Computed values

Compound  Space group  System  Theory  Remark  Result
tetragonal (P42/nmc) ZrO2 with In on 12.5% of the cation sites and Nb on 12.5% of the cation sites  -  stress-free, one quasi-random Zr24In4Nb4O64 cell  DFT-LDA  not checked against measurements  shortest edge of the pseudocubic cell 5.030 Å; middle edge of the pseudocubic cell 5.035 Å; longest edge of the pseudocubic cell 5.153 Å
Ca vacancy defect on the CrB-type CaSi(001) surface terminated by both Ca and Si atoms  -  ideal truncation of the bulk crystal  RPBE  not checked against measurements; its lowest form is Si vacancy plus Si on Ca's site; may not be converged with the cell's size; this ideal face wouldn't be stable in equilibrium  effective formation energy (against the bulk, stoichiometric crystal at 300 °C) 1.04 eV
Si dangling bond backed by two O and one Si near the SiO2/Si(111) interface  -  1.4 Å into the amorphous SiO2 from interface 1, total charge 0, reaction: Si• + H2 → Si-H + H  HISS  one path at one site in one model; the released atom ends up bonded, not free; an end point may not be fully relaxed; more than one step, with one saddle converged; the same calculation in HSE06 missed its lab check  energy of the transition state relative to the neutral dangling bond alone and H2 in the gas 0.74 eV
amorphous In-Ga-Zn oxide (In:Ga:Zn = 1:1:2)  -  In atom (with a share of the trapped electrons; neighbours O at 2.13, 2.13 and 2.26 Å; nearest metal Zn at 2.71 Å; 2.75 Å from the defect) at interstitial H (charge -1; as a hydroxyl; nearest metals In at 2.5 Å, In at 2.6 Å, In at 2.8 Å, Zn at 2.8 Å and Ga at 3.0 Å)  r2SCAN meta-GGA  such values missed their lab check, which had only other elements; a learned potential made the glass; metals trap two of the electrons, and in HSE06 such forms are almost never as stable as charge +1; includes a lasting rearrangement of the glass  quadrupole coupling C_Q of ¹¹⁵In -411 MHz; field-gradient asymmetry η 0.55
clean p(2×2)-reconstructed Si(100) surface with buckled dimers  -  etch step (*Si)2(*SiF)SiF → (*Si)2SiF2 + *Si (F moving from its neighbour; once the site has reacted with 1 F2), surface unit cell of 1.18 nm²  HSE06-D3(BJ)//r2SCAN+rVV10  not checked against measurements; other bonds change too  reaction energy (to the product, at the best site found) 1.47 eV
O(2×1)/Mo(110) with threefold-hollow adsorption at θ_O = 0.5  -  surface O atom (bonded to 2 Mo, and to Si of the adsorbate; 0.5 Å above the adsorbate-free surface's top heavy atom) beside reacted Si(OEt)4 (split into C6H15O3Si (on Mo and O) and C2H5O (on Mo)), coverage 0.89 × 10¹⁴ cm⁻²  r2SCAN ΔSCF on r2SCAN+rVV10 geometries  its lab check passed, but had no case like this; other products may be lower  core-level O 1s binding energy (from the Fermi level, calibrated to one measured line) 531.22 eV
AlH2(CH3) adsorbed on Al3Sc(111) exposing both Al and Sc atoms  -  -  detailed balance with unit sticking on r2SCAN+rVV10//rev-vdW-DF2  the same calculation in rev-vdW-DF2 missed its lab check on binding energies; some starts fell apart, so it may be short-lived  log10 of the desorption rate constant in s⁻¹ (200 °C) -5.7; log10 of the desorption rate constant in s⁻¹ (300 °C) -1.8; log10 of the desorption rate constant in s⁻¹ (400 °C) 0.9
single Rh adatom at an A-type step on Rh(111) with Ta in every other edge site  -  -  transition-state theory on PBEsol  the same calculation in r2SCAN+rVV10 missed its lab check on barriers; the added element's arrangement is assumed  rate per path of descending the step by a hop (25 °C) 17 s⁻¹; rate per path of descending the step by a hop (100 °C) 2900 s⁻¹; rate per path of descending the step by a hop (250 °C) 1.1e+06 s⁻¹; rate per path of descending the step by a hop (400 °C) 2.8e+07 s⁻¹
anatase TiO2  I41/amd  W on Ti's site, with the pure elements as reservoirs  HSE06 hybrid DFT  a hybrid suits this metal reservoir poorly; not checked against measurements  formation energy with Fermi level in mid gap 0.93 eV; most stable charge with Fermi level in mid gap 2 e; formation energy with Fermi level at valence band top (charge +2) -2.75 eV; formation energy with Fermi level at valence band top (charge +1) 0.89 eV
germanium-alloyed rutile TiO2 containing 1 Ge in place of Ti per 8 formula units  -  monodomain Cm phase, (110) film epitaxially constrained to the RuO2 lattice, ideal rutile frame with a ≤ b, fixed strain, T = 0 K  DFT-LDA  the same calculation in r2SCAN+rVV10 missed its lab check; a very soft mode makes the permittivity uncertain normal to the film; for one orientation of the dopants; the cell is polar, so this may be a frozen ferroelectric's response; undoped rutile TiO2 comes out much too soft  lowest principal static permittivity 190; middle principal static permittivity 226; highest principal static permittivity 382
a-InGaZnO (In:Ga:Zn = 1:1:4) with one O atom replaced by F  -  O site, d(O–Zn) = 1.91, 1.95, 1.96 Å and d(O–In) = 2.18 Å in the defect-free cell  HSE06 hybrid DFT  a learned potential made the glass; not checked against measurements; one site in one model; includes a lasting rearrangement of the glass  transition level below conduction band (+1/-1) -1.03 eV
a-Ta2O5 slab with 4.7 surface OH per nm²  -  HfCl4 adsorbed on a full inhibitor layer of butylphosphonic acid (bound by BuPO3H2 + OH* → PC4H10O3* + H2O; 4.7 per nm²), less one molecule per cell,, lateral cell area 1.27 nm², under 10 Pa of gas  transition-state theory on optB88-vdW//r2SCAN+rVV10  not checked against measurements; one patch of a glass that a learned potential made; the reference layer relaxed to a lower form; the slab has a lower form; with estimated vibrations  log10 of the equilibrium fractional coverage by the intact molecule, ignoring reactions (250 °C) 0.0
non-crystalline Ga2O3  -  Ga atom (bonded to 4 O; 2.73 Å from the defect) at an O vacancy (charge +2; the missing O was bonded to 2 Ga; nearest metals Ga at 2.4 Å, Ga at 2.7 Å, Ga at 3.0 Å, Ga at 3.3 Å and Ga at 3.5 Å)  r2SCAN meta-GGA  such values missed their lab check; a learned potential made the glass  quadrupole coupling C_Q of ⁷¹Ga -28.0 MHz; field-gradient asymmetry η 0.88
gaseous Mo(NtBu)⁻  -  quartet, anion of: (tert-butylimido)molybdenum  ωB97M-V//ωB97X-D3(BJ)  the doublet is spin-contaminated, so the true gap may differ much  electronic energy of the doublet relative to the quartet 0.50 eV
α-cristobalite SiO2(101) with 4.9 single silanols per nm²  -  reaction O-SiMe3* + BCl3 → O-BCl2* + SiMe3Cl (inhibitor's displacement; following O-H* + SiMe3(NMe2) → O-SiMe3* + HNMe2; the grafted Si is bonded to one O of the surface), 1.63 nm² cell  transition-state theory on RPBE//r2SCAN+rVV10  not checked against measurements  log10 of the rate of crossing the barrier in s⁻¹ (from the gas at 1 Torr, per free site, 100 °C) -37.7; log10 of the rate of crossing the barrier in s⁻¹ (from the gas at 1 Torr, per free site, 200 °C) -29.9; log10 of the rate of crossing the barrier in s⁻¹ (from the gas at 1 Torr, per free site, 300 °C) -24.8; log10 of the rate of crossing the barrier in s⁻¹ (from the gas at 1 Torr, per free site, 400 °C) -21.2
polar orthorhombic (Pca21) ZrO2 with Ca on 3.12% of the cation sites and compensating vacancies on 1.56% of the O sites  -  (001)-oriented film at +1% biaxial strain, single Zr31CaO63 special quasirandom structure  HSE06 on r2SCAN+rVV10 geometries  not checked against measurements  calculated band gap (counting any defect levels) 5.00 eV
AlMe2Cl adsorbed on fluorinated α-Al2O3(0001), with 15.3 bridging F per nm²  -  adsorbed without dissociation, 0.73/nm²  RPA+rSE@PBEsol//r2SCAN+rVV10  not checked against measurements; counts from the monomer, though the vapour can be largely dimers  adsorption energy (negative if bound) -0.35 eV
Co  P63/mmc  free-standing 0.79 nm thick (0001) film, 4 atomic layers  r2SCAN on rescaled PBEsol geometries  a lower magnetic state may have been missed  density of states at the Fermi level 0.445 states/(eV atom)
interstitial O2 molecule in a-InGaZnO of composition In:Ga:Zn = 5:1:3  -  at a site beside a void where it rests at charge 0 as a triplet O2 molecule, with O bonded to Zn at 2.47 Å, In at 2.64 Å, and O bonded to Zn at 2.40 Å, Fermi level at the conduction band minimum, against O2 gas  HISS  a learned potential made the glass; not checked against measurements, and a related check on crystals missed; without dispersion; one site in one model  formation energy (charge 0) 1.83 eV; formation energy (charge -2) -0.51 eV
aluminum nitride (AlN)  -  aluminum vacancy next to beryllium at the aluminum position, net magnetization 0 μB (q = -2), 1 μB (q = -3)  HSE06 hybrid DFT  the spin is unsure; may be a broken-symmetry spin state; the pair isn't bound at some charges  transition level above valence band (-2/-3) 2.82 eV; transition level below conduction band (-2/-3) 2.78 eV
SiCl2CH3(ads) → CH3(ads) + SiCl2(ads) on CoSi2(111) with Si termination  -  -  r2SCAN+rVV10//rev-vdW-DF2  not checked against measurements  reaction energy (each species adsorbed separately) -0.02 eV
Cu(111)-mediated conversion of the BOC(CH3)(CHC(CH3)(O)) adsorbate to acetylacetonate and B adspecies  -  acac: acetylacetonate  r2SCAN+rVV10//rev-vdW-DF2  not checked against measurements  reaction energy (each species adsorbed separately) 1.46 eV
a-InGaZnO4 model prepared by cooling at 3 K/ps  -  O atom (bonded to 1 In, 2 Ga and 1 Zn; 2.63 Å from the defect) at interstitial H (charge -1; as a hydroxyl; nearest metals Ga at 2.4 Å, Ga at 2.4 Å, In at 2.6 Å, In at 2.7 Å and In at 2.9 Å)  LAK on r2SCAN geometries  such values missed their lab check; a learned potential made the glass; metals trap two of the electrons, and in HSE06 such forms are almost never as stable as charge +1  quadrupole coupling C_Q of ¹⁷O -1.08 MHz
A15 BiNb3  -  r²SCAN geometry  r2SCAN + spin-orbit coupling  -  product ρλ of resistivity and mean free path (constant mean free path) 38.2 ×10⁻¹⁶ Ω m²